## monoclinic C<sub>16</sub>H<sub>18</sub>BrNO<sub>2</sub> (P2<sub>1</sub>)
HSE results
calculated smallest valence-to-conduction band separation at the same k-point: 5.13 eV
calculated E<sub>g</sub>^SOC: 5.13 eV

## triclinic Na<sub>2</sub>TlTiCl<sub>6</sub> (P1)
HSE results
calculated smallest valence-to-conduction band separation at the same k-point: 2.70 eV
calculated E<sub>g</sub>^SOC: 2.65 eV

## monoclinic CdHf(PO<sub>4</sub>)<sub>2</sub> (C2/m)
HSE results
calculated smallest valence-to-conduction band separation at the same k-point: 5.85 eV
calculated E<sub>g</sub>^SOC: 5.62 eV
calculated E<sub>g</sub>^dir (with SOC): 5.85 eV

## monoclinic RbK2Tl3I6 (C2/m, No. 12)
HSE results
calculated smallest valence-to-conduction band separation at the same k-point: 3.77 eV
calculated E<sub>g</sub>^SOC: 3.39 eV
calculated E<sub>g</sub>^dir (with SOC): 3.39 eV

## rhombohedral RbAtBr<sub>2</sub> (R-3m)
r²SCAN+rVV10 results
calculated smallest valence-to-conduction band separation at the same k-point: 2.18 eV
calculated E<sub>g</sub>^SOC: 1.59 eV
calculated E<sub>g</sub>^dir (with SOC): 1.74 eV

## rhombohedral K<sub>2</sub>PbTe<sub>3</sub>O<sub>12</sub> (R-3m)
r²SCAN results
calculated smallest valence-to-conduction band separation at the same k-point: 1.49 eV
calculated E<sub>g</sub>^SOC: 1.44 eV

## triclinic C<sub>12</sub>H<sub>32</sub>Cl<sub>2</sub>MgN<sub>4</sub>O<sub>6</sub> (P-1)
HSE results
calculated smallest valence-to-conduction band separation at the same k-point: 5.93 eV
calculated E<sub>g</sub>^SOC: 5.90 eV

## La2BiF11 (Ibam)
HSE results
calculated smallest valence-to-conduction band separation at the same k-point: 3.41 eV
calculated E<sub>g</sub>^SOC: 3.44 eV
calculated E<sub>g</sub>^dir (with SOC): 3.44 eV

## monoclinic MnFe<sub>2</sub>Cl<sub>8</sub> (C2/m)
r²SCAN+U+rVV10 results
calculated smallest valence-to-conduction band separation at the same k-point: 2.12 eV

## monoclinic CsAgScCl<sub>6</sub> (C2)
HSE results
calculated smallest valence-to-conduction band separation at the same k-point: 1.87 eV

## Li2ZrBr6 (P-31m)
r²SCAN+rVV10 results
calculated smallest valence-to-conduction band separation at the same k-point: 3.13 eV

## tetragonal Cs<sub>3</sub>BeCl<sub>5</sub> (I4/mcm)
r²SCAN+rVV10 results
calculated smallest valence-to-conduction band separation at the same k-point: 5.98 eV

## Y2Be2SiO7 (P-421m)
HSE results
calculated smallest valence-to-conduction band separation at the same k-point: 7.02 eV
calculated E<sub>g</sub>^SOC: 7.00 eV

## monoclinic CaAsS<sub>3</sub> (P2<sub>1</sub>/c)
r²SCAN results
calculated smallest valence-to-conduction band separation at the same k-point: 2.63 eV

## Y2NiRhO6 (C2/m)
HSE results
calculated smallest valence-to-conduction band separation at the same k-point: 1.60 eV

## tetragonal K<sub>2</sub>CoBr<sub>5</sub> (I4mm)
HSE results
calculated smallest valence-to-conduction band separation at the same k-point: 0.63 eV

## trigonal PmSnSbO<sub>6</sub> (P-31c)
HSE results
remark: 4f levels left out
calculated smallest valence-to-conduction band separation at the same k-point: 5.08 eV
calculated E<sub>g</sub>^SOC: 5.00 eV
calculated E<sub>g</sub>^dir (with SOC): 5.07 eV

## rhombohedral La<sub>2</sub>NiPdO<sub>6</sub> (R-3)
HSE results
calculated smallest valence-to-conduction band separation at the same k-point: 2.91 eV

## KNaAuP (P21/m)
HSE results
calculated smallest valence-to-conduction band separation at the same k-point: 1.36 eV
calculated E<sub>g</sub>^SOC: 1.02 eV
calculated E<sub>g</sub>^dir (with SOC): 1.27 eV

## MnCr2WO8 (Cmmm)
HSE results
calculated smallest valence-to-conduction band separation at the same k-point: 1.71 eV
calculated E<sub>g</sub>^SOC: 1.68 eV

## cubic Na<sub>6</sub>ZnBr<sub>8</sub> (Fm-3m)
HSE results
calculated smallest valence-to-conduction band separation at the same k-point: 4.75 eV
calculated E<sub>g</sub>^SOC: 4.66 eV

## hexagonal RaLuSi<sub>4</sub>N<sub>7</sub> (P6<sub>3</sub>mc)
r²SCAN results
calculated smallest valence-to-conduction band separation at the same k-point: 3.71 eV
calculated E<sub>g</sub>^SOC: 3.53 eV

## C30H38N6O4 (P-1)
HSE results
calculated smallest valence-to-conduction band separation at the same k-point: 3.89 eV
calculated E<sub>g</sub>^SOC: 3.81 eV

## rhombohedral PbIn<sub>2</sub>Br<sub>6</sub> (R3)
HSE results
calculated smallest valence-to-conduction band separation at the same k-point: 3.24 eV
calculated E<sub>g</sub>^SOC: 2.67 eV
calculated E<sub>g</sub>^dir (with SOC): 2.83 eV

## monoclinic Rb<sub>4</sub>Zr<sub>6</sub>CCl<sub>18</sub> (C2/m)
HSE results
calculated smallest valence-to-conduction band separation at the same k-point: 1.90 eV
calculated E<sub>g</sub>^SOC: 1.88 eV

## tetragonal Fr<sub>2</sub>SeBr<sub>4</sub> (I4/mmm)
r²SCAN+rVV10 results
calculated smallest valence-to-conduction band separation at the same k-point: 2.15 eV
calculated E<sub>g</sub>^SOC: 2.09 eV
calculated E<sub>g</sub>^dir (with SOC): 2.14 eV

## pyrite-type GeN<sub>2</sub>
GW (G₀W₀@r²SCAN) results
calculated smallest valence-to-conduction band separation at the same k-point: 4.47 eV
renormalisation factor Z at the valence-band maximum: 0.80
Z<sub>CBM</sub>: 0.82
calculated E<sub>g</sub>^SOC: 3.97 eV
calculated E<sub>g</sub>^dir (with SOC): 4.47 eV

## orthorhombic SrPbGeO<sub>4</sub> (P2<sub>1</sub>2<sub>1</sub>2<sub>1</sub>)
HSE results
calculated smallest valence-to-conduction band separation at the same k-point: 4.84 eV
calculated E<sub>g</sub>^SOC: 4.49 eV
calculated E<sub>g</sub>^dir (with SOC): 4.50 eV

## triclinic Na<sub>4</sub>MnSbO<sub>6</sub> (P1)
r²SCAN+U results
calculated smallest valence-to-conduction band separation at the same k-point: 1.42 eV
calculated E<sub>g</sub>^SOC: 1.37 eV

## HfGe2F8 (C2/m)
HSE results
calculated smallest valence-to-conduction band separation at the same k-point: 6.21 eV
calculated E<sub>g</sub>^SOC: 6.07 eV
calculated E<sub>g</sub>^dir (with SOC): 6.20 eV

## rhombohedral Na<sub>3</sub>CoGa<sub>3</sub>O<sub>8</sub> (R-3m)
HSE results
calculated smallest valence-to-conduction band separation at the same k-point: 3.12 eV

## cubic Zn<sub>3</sub>P<sub>2</sub> (Ia-3)
HSE results
calculated smallest valence-to-conduction band separation at the same k-point: 1.12 eV
calculated E<sub>g</sub>^SOC: 1.11 eV
observed: Zn3P2 (P42/nmc): band gap = 1.5 eV; Zn3P2 (tetragonal, P42/nmc): band gap = 1.5 eV (direct)